Computed values

At the AM05 level, Ag₂HgSnS₃Se (Cm) (-1% [010] uniaxial strain) shows a cell volume per atom of 24.9 Å³/atom.

At the PBEsol level, In2AlBAs4 (Amm2) shows a cell volume per atom of 22.7 Å³/atom.

At the r2SCAN level, HgCd₂S₃ (I4̄m2) shows a cell volume per atom of 25.7 Å³/atom.

At the HSE03+SOC level, Ti₂WIn (P4/mmm) (+1% [110] uniaxial strain) shows a cell volume per atom of 17.4 Å³/atom.

According to HSE06, Cu2HgGeS2Te2 (C2) (+2% biaxial strain in the (010) plane) has a cell volume per atom of 24.6 Å³/atom.

At the HISS level, CdGeAsP (I212121) shows a cell volume per atom of 23.4 Å³/atom.

According to HSE06, TlCdInI₃Br₃ (P1) has a cell volume per atom of 39.4 Å³/atom.

According to PBEsol, LiAg2Sc3O6 (C2/m) has a cell volume per atom of 13.3 Å³/atom.

At the TM level, CsCl-type PdAl shows a cell volume per atom of 14.1 Å³/atom.

According to r2SCAN+rVV10, Mg₃PtSi₃Ge₂ (P6̄2m) has a cell volume per atom of 17.0 Å³/atom.

According to MS-B86bl, Ni₃Pb (P6₃/mmc) has a cell volume per atom of 13.3 Å³/atom.

According to r2SCAN, Zr₂PtAu (P4/mmm) has a cell volume per atom of 19.0 Å³/atom.